DFT results

1. Bi₃GaO₆ (0 1 0) in Cmc2₁, outermost layer 2 O, subsurface O: r2SCAN vertical relaxation of surface oxygen (negative towards the centre of the slab) -0.11 Å
2. Cs₂CoO₃ (0 2 1) in Cmce, outermost layer Cs, subsurface O (out of CoO), Cs, O, Co (out of CoO), O and 2 O, from the bulk band edges: HSE06 ionisation energy 4.2 eV
3. SnO in Cmce: r²SCAN+rVV10 computed minimum vertical band gap in the presence of SOC 2.04 eV [measured: SnO (P4/nmm): smallest direct gap = 2.27 eV]
4. LiNbO3-type MgTiO₃ (112̄0), outermost layer O, subsurface O and O: r2SCAN average surface stress (fxx + fyy)/2 (positive in tension) 3.8 N/m
5. chalcopyrite CdSiAs₂, As-on-Si antisite: r²SCAN with HSE06 band edges number of unpaired electrons in the +1 charge state 0.00, number of unpaired electrons in the 0 charge state 1, number of unpaired electrons in the -1 charge state 0.00
6. Sc₇AsS₅ (0 1 0) in Cmcm, outermost layer 2 Sc, subsurface 2 S and, on the other side, outermost layer 2 Sc, subsurface 2 Sc and As: r2SCAN γ_avg 1.33 J m⁻², mean direction-averaged surface stress (tensile positive) 0.1 N/m
7. TaAs2 in C2/m, (10-1) surface, ending in As over As and Ta: r2SCAN surface energy per unit area 1.1 J m⁻²
8. schafarzikite-type NiSb₂O₄ (2 1 0), outermost layer 2 O (out of Ni₂Sb₂O₄), subsurface Sb (out of SbO₂), Sb (out of SbO₂), O, O (out of SbO₂), Ni₂SbO₂ (out of Ni₂Sb₂O₄) and SbO₂, from the bulk band edges: r²SCAN+U ionisation energy 6.6 eV